Simulation summary

| Crystal | System | Theory | Remark | Result |
|---|---|---|---|---|
| the aqueous cleavage of the Zr-O bond of ZrF3-OZr(OH)3 (a cluster model of ZrO2) by HF | 3 further explicit waters, etchant at 1 mol/L, a path on which the metal first binds the new group | ωB97M-V/C-PCM//B3LYP-D4 | this method missed its lab check; the metal has fewer neighbors than in many solids, so may react far more easily than its film; the metal may hold too few waters; ωB97M-V's barriers on metals are below measured ones; forms with a further bridge, which can be much lower, were left out | activation free energy at 25 °C (largest rise from the reactants or any earlier minimum) 87.7 kJ mol⁻¹; per-bond log10 TST rate (rate in s⁻¹) for 1 M etchant at T = 25 °C -2.6 |
| H3PO4-assisted aqueous hydrolysis of the B-N bond in the boron nitride cluster model B(NH2)(OH)-NHB(NH2)2 | 3 added explicit waters, c(etchant) = 1 mol/L, associative path instead of the lowest path located | LC-ωPBE-D3(BJ)/SMD//B3LYP-D4 | this method missed its lab check | activation free energy at 25 °C (largest rise from the reactants or any earlier minimum) 44.3 kJ mol⁻¹ |
| aqueous oxidation of the Si-As bond of SiF3-AsH2 (a cluster model of arsenic-doped silicon) by peracetic acid | 3 extra explicit H2O, [etchant] = 1 M, multistep oxidation, not the lowest path found | ωB97M-V/SMD//B3LYP-D4 | this method missed its lab check; rough, as a constrained structure stands in for a saddle | activation free energy at 25 °C (largest rise from the reactants or any earlier minimum) 72.8 kJ mol⁻¹ |
| rupture of the Si–N linkage upon H2F3⁻ attack on Si(NH2)2(OH)–NH2 (a molecular model of silicon nitride) in aqueous media | 3 additional explicit water molecules, 1 M etchant, associative mechanism, second alternative to the lowest pathway found | r²SCAN-D4/SMD//B3LYP-D4 | this method missed its lab check; ωB97M-V's Si-N barriers are far below those from measured etch rates | activation free energy at 25 °C (largest rise from the reactants or any earlier minimum) 33.5 kJ mol⁻¹ |
| the aqueous cleavage of the In-N bond of In(OH)2(H2O)-NHIn(OH)2(H2O) (a cluster model of InN) by HF2⁻ | 3 further explicit waters, etchant at 1 mol/L, an alternative to the lowest path found, a path on which the metal first binds the new group | ωB97M-V/C-PCM//B3LYP-D4 | this method missed its lab check; the metal has fewer neighbors than in many solids, so may react far more easily than its film; the metal may hold too few waters; ωB97M-V's barriers on metals are below measured ones; forms with a further bridge, which can be much lower, were left out | activation free energy at 25 °C (largest rise from the reactants or any earlier minimum) 67.7 kJ mol⁻¹ |
| wet-etch step in which aqueous H2O2 breaks the In-O bond of the In2O3 cluster model InCl2(H2O)-OIn(OH)2(H2O) while keeping its own O-O bond | extra explicit H2O: 3, etchant: 1 mol/L, path: alternative to lowest found, mechanism: metal binds incoming group first | LC-ωPBE-D3(BJ)/SMD//B3LYP-D4 | this method missed its lab check; the metal has fewer neighbors than in many solids, so may react far more easily than its film; the metal may hold too few waters; ωB97M-V's barriers on metals are below measured ones; forms with a further bridge, which can be much lower, were left out | activation free energy at 25 °C (largest rise from the reactants or any earlier minimum) 37.2 kJ mol⁻¹ |
| aqueous cleavage of the Si-H bond of Si-H at a corner of a ten-atom cage cut from silicon and capped with H, as on a (111) face (a cluster model of silicon) by OH⁻ with N(CH3)4⁺ | associative route in 1 M pre-associated etchant with 3 extra explicit solvent waters | ωB97M-V/SMD//B3LYP-D4 | this method missed its lab check | activation free energy at 25 °C (largest rise from the reactants or any earlier minimum) 70.1 kJ mol⁻¹; log₁₀(k_TST/s⁻¹) per bond (25 °C, [preassociated etchant] = 1 M) 0.5 |
| splitting of the Mo–N bond of MoO2(OH)-NHMoO2OH (a molecular model of the oxidised surface of molybdenum nitride) on reaction with HCl in water | 3 additional explicit water molecules, 1 M preassociated etchant, incoming ligand binds to the metal first | PBE0-D3(BJ)/SMD//B3LYP-D4 | this method missed its lab check; the metal has fewer neighbors than in many solids, so may react far more easily than its film; the metal may hold too few waters; ωB97M-V's barriers on metals are below measured ones; forms with a further bridge, which can be much lower, were left out | activation free energy at 25 °C (largest rise from the reactants or any earlier minimum) 17.2 kJ mol⁻¹; log₁₀(k_TST/s⁻¹) per bond (25 °C, [preassociated etchant] = 1 M) 9.8 |
| the aqueous cleavage of the Si-O bond of Si(OH)2-O in the ring Si(OH)2O(SiH2O)2 (a cluster model of strained SiO2) by HF2⁻ with NH4⁺ | 3 further explicit waters, etchant at 1 mol/L, its parts already together, associative path | r²SCAN-D4/SMD//B3LYP-D4 | this method missed its lab check | activation free energy at 25 °C (largest rise from the reactants or any earlier minimum) 41.2 kJ mol⁻¹; log₁₀(k_TST/s⁻¹) per bond (25 °C, [preassociated etchant] = 1 M) 5.6 |
| aqueous cleavage of the Sn-O bond of Sn(CH3)(OH)2-OSn(OH)2CH3 (a cluster model of a tin-oxo resist) by HF2⁻ with NH4⁺ | 3 additional explicit water molecules, 1 M preassociated etchant, incoming ligand binds to the metal first | r²SCAN-D4/SMD//B3LYP-D4 | this method missed its lab check; the metal has fewer neighbors than in many solids, so may react far more easily than its film; the metal may hold too few waters; ωB97M-V's barriers on metals are below measured ones; forms with a further bridge, which can be much lower, were left out | activation free energy at 25 °C (largest rise from the reactants or any earlier minimum) 35.5 kJ mol⁻¹; log₁₀(k_TST/s⁻¹) per bond (25 °C, [preassociated etchant] = 1 M) 6.6 |
| the aqueous oxidation of the Ge-Ge bond of Ge(OGeH3)3-GeH3 (a cluster model of germanium under its native oxide) by HO2⁻ | 3 further explicit waters, etchant at 1 mol/L, an alternative to the lowest path found, multistep oxidation | ωB97M-V/SMD//B3LYP-D4 | this method missed its lab check; rough, as a constrained structure stands in for a saddle; ωB97M-V's barriers for Ge and SiGe are far above those from measured etch rates | activation free energy at 25 °C (largest rise from the reactants or any earlier minimum) 82.8 kJ mol⁻¹ |
| aqueous cleavage of the Si-H bond of SiH-H at an edge of a ten-atom, H-capped silicon cage mimicking a (100) face, by NH2O⁻ | 3 additional explicit water molecules, 1 M etchant, associative mechanism | PBE0-D3(BJ)/SMD//B3LYP-D4 | this method missed its lab check | activation free energy at 25 °C (largest rise from the reactants or any earlier minimum) 65.8 kJ mol⁻¹; per-bond log10 TST rate (rate in s⁻¹) for 1 M etchant at T = 25 °C 1.3 |
| Ga-N bond breaking by HF2⁻(aq) in GaN modeled as a Ga(OH)F(H2O)-NHGa(OH)2(H2O) cluster | extra explicit H2O: 3, etchant: 1 mol/L, path: alternative to lowest found, mechanism: metal binds incoming group first | PBE0-D3(BJ)/SMD//B3LYP-D4 | this method missed its lab check; the metal has fewer neighbors than in many solids, so may react far more easily than its film; the metal may hold too few waters; ωB97M-V's barriers on metals are below measured ones; forms with a further bridge, which can be much lower, were left out | activation free energy at 25 °C (largest rise from the reactants or any earlier minimum) 56.6 kJ mol⁻¹ |
| the aqueous cleavage of the Si-Si bond of Si(OH)3-Si(SiH3)3 (a cluster model of silicon) by water | 3 further explicit waters, in pure water, associative path | ωB97M-V/C-PCM//B3LYP-D4 | this method missed its lab check | activation free energy at 25 °C (largest rise from the reactants or any earlier minimum) 72.1 kJ mol⁻¹; base-10 logarithm of the per-bond Eyring rate (s⁻¹) in neat water at 25 °C 0.2 |
| cleavage of the Ge-Ge linkage in the Ge cluster model GeH2(OH)-GeH3 by aqueous F⁻ together with NH4⁺ | 3 extra explicit H2O, preassociated etchant at 1 mol/L, alternative to the lowest path found, direct route, no adduct | ωB97M-V/SMD//B3LYP-D4 | this method missed its lab check; ωB97M-V's barriers for Ge and SiGe are far above those from measured etch rates | activation free energy at 25 °C (largest rise from the reactants or any earlier minimum) 125.6 kJ mol⁻¹ |
| the aqueous cleavage of the Si-Si bond of SiH2(OH)-SiH3 (a cluster model of silicon) by NH2O⁻ | 3 further explicit waters, etchant at 1 mol/L, an alternative to the lowest path found, associative path | PBE0-D3(BJ)/SMD//B3LYP-D4 | this method missed its lab check | activation free energy at 25 °C (largest rise from the reactants or any earlier minimum) 42.3 kJ mol⁻¹ |